Calculated properties

LDA predicts that tetragonal barium palladium lead silicide (BaPdPbSi2) in I4mm has a N(E) within ~0.2 eV of EF of 0.360 states/eV per atom. LDA gives tetragonal strontium titanium gallium nitride (Sr2TiGaN) in P4/mmm a N(E) within ~0.2 eV of EF of 0.840 states/eV per atom, a spin polarization near the Fermi level of 60.27 % and a maximum spin magnetic moment on a single atom of 0.793 μ_B. r2SCAN+SOC predicts that cubic intermetallic LuAu2In in Fm-3m has a N(E) within ~0.2 eV of EF of 0.370 states/eV per atom and a Fermi-surface average of vF of 9.121 10⁵ m/s. vdW-DF3-opt1 gives TaMoPt4 in Pmmm a N(E) within ~0.2 eV of EF of 0.588 states/eV per atom. OFR2 gives monoclinic intermetallic CoNiAl5 in Cm a N(E) within ~0.2 eV of EF of 0.496 states/eV per atom. SG4 predicts that tetragonal intermetallic WIr in P4/mmm has a N(E) within ~0.2 eV of EF of 0.437 states/eV per atom, a Fermi-surface average of vF of 7.867 10⁵ m/s, a free-carrier plasma energy averaged over all directions of 7.243 eV, an ab-plane unscreened plasma frequency of 7.508 eV, a c-axis Drude plasma frequency of 6.682 eV and an orientationally averaged ρλ figure of merit of 8.182 10⁻¹⁶ Ω m². r2SCAN predicts that tetragonal intermetallic Zr3ScCd4 in I4mm (on the lattice of Zr3ScAu4) has a N(E) within ~0.2 eV of EF of 0.513 states/eV per atom. N12 gives Cu3ScS4 in Cmmm a N(E) within ~0.2 eV of EF of 0.550 states/eV per atom. vdW-DF-cx predicts that orthorhombic ordered Sn0.375Si0.125Ge0.5 in Pmm2 (at 1.5 GPa) has a N(E) within ~0.2 eV of EF of 0.056 states/eV per atom. r2SCAN+SOC predicts that tetragonal intermetallic W5Mo in P4/mmm (on the lattice of Nb5Mo) has a N(E) within ~0.2 eV of EF of 0.445 states/eV per atom. HSE06 predicts that Pt5InGa in P4/mmm has a N(E) within ~0.2 eV of EF of 0.478 states/eV per atom. LDA predicts that orthorhombic intermetallic W2CoRh in Pmm2 has a N(E) within ~0.2 eV of EF of 0.807 states/eV per atom and a Fermi-surface average of vF of 4.365 10⁵ m/s. optB88-vdW predicts that TiNbNi2Zn2 in P-3m1 (+2% uniaxial strain along [1-100], other dimensions held) has a N(E) within ~0.2 eV of EF of 0.481 states/eV per atom. HSE06 predicts that rhombohedral CGaV2 in R-3m has a N(E) within ~0.2 eV of EF of 0.419 states/eV per atom and a Fermi-surface average of vF of 4.439 10⁵ m/s. optPBE-vdW gives tetragonal intermetallic Ti3CuAl2 in P4/mmm a N(E) within ~0.2 eV of EF of 0.866 states/eV per atom, a Hill shear modulus of 60.05 GPa, a polycrystalline Young's modulus (Hill) of 153.6 GPa, a single-crystal elastic constant C11 of 174.7 GPa, a single-crystal elastic constant C12 of 75.11 GPa and a single-crystal elastic constant C13 of 95.94 GPa. PBEsol+SOC gives ScZrCuZn in P4mm a N(E) within ~0.2 eV of EF of 1.109 states/eV per atom, a maximum spin magnetic moment on a single atom of 0.186 μ_B and a maximum on-site orbital magnetic moment (absolute value) of 0.005 μ_B.